Computed values

According to PBE, rhombohedral ScVC2(10-10) surface [R-3m] (slab thickness = 5.3 Å) has an avg. NN distance rNN of 1.899 Å, a distance between the top and bottom atomic planes of the slab of 4.517 Å and a minimum atomic pair distance r_min of 1.570 Å. According to PBE, MnP-type NiSi(001) surface (slab thickness = 14.1 Å) has an avg. NN distance rNN of 2.287 Å, a distance between the top and bottom atomic planes of the slab of 12.82 Å and a minimum atomic pair distance r_min of 2.266 Å. At the PBEsol level, the (0001) surface of WSiGe [P3212] (11.1 Å film) shows an avg. NN distance rNN of 2.506 Å, a distance between the top and bottom atomic planes of the slab of 9.355 Å and a minimum atomic pair distance r_min of 2.419 Å. At the PBE+D3(BJ) level, a sheet of TaS2 [R-3m] (1 layer) shows an avg. NN distance rNN of 2.471 Å, a vertical distance between the top and bottom atoms of 3.086 Å and a lattice constant a of 3.343 Å. At the PBE level, a sheet of FeCl3 (remark: not the ground state) shows an avg. NN distance rNN of 2.403 Å, a vertical distance between the top and bottom atoms of 2.763 Å, a lattice constant a of 6.188 Å and a mean Fe–neighbor distance (6 nearest neighbors) of 2.403 Å. At the PBE level, tetragonal Pt2CuAl6(100) surface [I4/mmm] (slab thickness = 8.3 Å) shows an avg. NN distance rNN of 2.506 Å, a distance between the top and bottom atomic planes of the slab of 6.295 Å and a minimum atomic pair distance r_min of 2.485 Å. At the PBEsol level, monoclinic AgCu2Al3(100) surface [C2] (slab thickness = 6.8 Å) shows an avg. NN distance rNN of 2.605 Å, a distance between the top and bottom atomic planes of the slab of 4.904 Å and a minimum atomic pair distance r_min of 2.569 Å. At the PBEsol level, L12 ScIn3(111) surface (slab thickness = 5.1 Å) shows an avg. NN distance rNN of 2.998 Å, a distance between the top and bottom atomic planes of the slab of 2.829 Å and a minimum atomic pair distance r_min of 2.998 Å. At the PBEsol level, the (11-20) surface of MgScGaO4 [R3m] (8.2 Å film) shows an avg. NN distance rNN of 1.934 Å, a distance between the top and bottom atomic planes of the slab of 6.942 Å and a minimum atomic pair distance r_min of 1.833 Å. According to PBEsol, gamma′-Ni3Al(111) surface (slab thickness = 6.1 Å) has an avg. NN distance rNN of 2.456 Å, a distance between the top and bottom atomic planes of the slab of 4.151 Å and a minimum atomic pair distance r_min of 2.448 Å. At the r²SCAN level, chalcopyrite BeSiAs2(110) surface [I-42d] (slab thickness = 15.1 Å) shows an avg. NN distance rNN of 2.267 Å, a distance between the top and bottom atomic planes of the slab of 13.72 Å and a minimum atomic pair distance r_min of 2.199 Å. At the PBE level, orthorhombic Ta2NbGe6(001) surface [C222] (slab thickness = 6.8 Å) shows an avg. NN distance rNN of 2.658 Å, a distance between the top and bottom atomic planes of the slab of 4.898 Å and a minimum atomic pair distance r_min of 2.588 Å. At the PBEsol level, trigonal ZnGeN2(11-20) surface [P3m1] (slab thickness = 4.8 Å) shows an avg. NN distance rNN of 1.832 Å, a distance between the top and bottom atomic planes of the slab of 3.419 Å and a minimum atomic pair distance r_min of 1.742 Å. According to PBE+D3(BJ), a sheet of BiSbSe2Te [R-3m] (3 layers) has an avg. NN distance rNN of 2.904 Å, a vertical distance between the top and bottom atoms of 26.47 Å and a mean interlayer spacing ⟨d⟩ of 9.629 Å. According to PBEsol, rhombohedral InGaO3(11-20) surface [R3c] (slab thickness = 5.3 Å) has an avg. NN distance rNN of 1.956 Å, a distance between the top and bottom atomic planes of the slab of 4.338 Å and a minimum atomic pair distance r_min of 1.868 Å. According to LDA, a (11-20) film of NbN (about 9 Å thick, with Ta for the outermost Nb) has an avg. NN distance rNN of 2.128 Å, a vertical distance between the top and bottom atoms of 7.109 Å and a nearest-neighbour separation between a substitutional atom and the host film of 2.029 Å. At the LDA level, cubic ZnSb2(001) surface [Pa-3] (slab thickness = 13.1 Å) shows an avg. NN distance rNN of 2.684 Å, a distance between the top and bottom atomic planes of the slab of 11.67 Å and a minimum atomic pair distance r_min of 2.669 Å. At the PBE level, trigonal Te(10-11) surface [P3_121] (slab thickness = 5.3 Å) shows an avg. NN distance rNN of 2.726 Å, a distance between the top and bottom atomic planes of the slab of 6.214 Å and a minimum atomic pair distance r_min of 2.624 Å. According to PBE+D3(BJ), a 2D slab of monoclinic Bi2Sb4Se3Te6 [C2/m] (2-layer) has an avg. NN distance rNN of 2.989 Å, a vertical distance between the top and bottom atoms of 17.11 Å and a mean interlayer spacing ⟨d⟩ of 9.907 Å. At the PBEsol level, hexagonal TiSiC2(11-20) surface [P6_3mc] (slab thickness = 4.8 Å) shows an avg. NN distance rNN of 1.876 Å, a distance between the top and bottom atomic planes of the slab of 3.395 Å and a minimum atomic pair distance r_min of 1.801 Å. At the PBEsol level, a (11-20) film of SrMg2CO (about 8 Å thick (on the ordered crystal's own axes), with Pb for the outermost Sr) shows an avg. NN distance rNN of 2.114 Å, a vertical distance between the top and bottom atoms of 5.802 Å and a nearest-neighbour separation between a substitutional atom and the host film of 2.201 Å. According to PBEsol, cubic W(111) surface [Im-3m] (slab thickness = 5.5 Å) has an avg. NN distance rNN of 2.541 Å, a distance between the top and bottom atomic planes of the slab of 3.893 Å and a minimum atomic pair distance r_min of 2.532 Å. At the r²SCAN level, rhombohedral ordered InP0.6Sb0.4(11-20) surface [R3m] (slab thickness = 8.7 Å) shows an avg. NN distance rNN of 2.619 Å, a distance between the top and bottom atomic planes of the slab of 7.797 Å and a minimum atomic pair distance r_min of 2.520 Å. At the PBEsol level, the (010) surface of InGaAlAs3 [Cm] (6.2 Å film) shows an avg. NN distance rNN of 2.482 Å, a distance between the top and bottom atomic planes of the slab of 4.733 Å and a minimum atomic pair distance r_min of 2.434 Å. According to PBEsol, cubic Cr(110) surface [Im-3m] (slab thickness = 4.0 Å) (remark: doubtful) has an avg. NN distance rNN of 2.277 Å, a distance between the top and bottom atomic planes of the slab of 1.790 Å and a minimum atomic pair distance r_min of 2.277 Å. At the PBEsol level, chalcopyrite CdSnAs2(110) surface (slab thickness = 8.6 Å) shows an avg. NN distance rNN of 2.599 Å, a distance between the top and bottom atomic planes of the slab of 7.332 Å and a minimum atomic pair distance r_min of 2.535 Å. According to PBE, orthorhombic CoAgSn2(010) surface [Pmn2_1] (slab thickness = 13.8 Å) has an avg. NN distance rNN of 2.658 Å, a distance between the top and bottom atomic planes of the slab of 13.44 Å and a minimum atomic pair distance r_min of 2.578 Å. According to PBEsol, tetragonal CuO(101) surface [P4_2/mmc] (slab thickness = 7.5 Å) has an avg. NN distance rNN of 1.867 Å, a distance between the top and bottom atomic planes of the slab of 6.108 Å and a minimum atomic pair distance r_min of 1.830 Å. At the PBE+D3(BJ) level, a 2D slab of 2H-LaBr2 [P6_3/mmc] (2-layer) shows an avg. NN distance rNN of 3.035 Å, a vertical distance between the top and bottom atoms of 10.72 Å and a mean interlayer spacing ⟨d⟩ of 6.877 Å. According to PBE, the (11-20) surface of InGaAs2 [P3m1] (6.3 Å film) has an avg. NN distance rNN of 2.524 Å, a distance between the top and bottom atomic planes of the slab of 4.822 Å and a minimum atomic pair distance r_min of 2.449 Å. According to r²SCAN, trigonal Na2PdC2(11-20) surface [P-3m1] (slab thickness = 6.7 Å) has an avg. NN distance rNN of 1.895 Å, a distance between the top and bottom atomic planes of the slab of 4.589 Å and a minimum atomic pair distance r_min of 1.264 Å. According to PBE, rhombohedral ZnSiN2(11-20) surface [R-3m] (slab thickness = 7.1 Å) (remark: doubtful: the cell's symmetry or starting geometry may have kept it from a lower structure) has an avg. NN distance rNN of 1.915 Å, a distance between the top and bottom atomic planes of the slab of 5.876 Å and a minimum atomic pair distance r_min of 1.823 Å.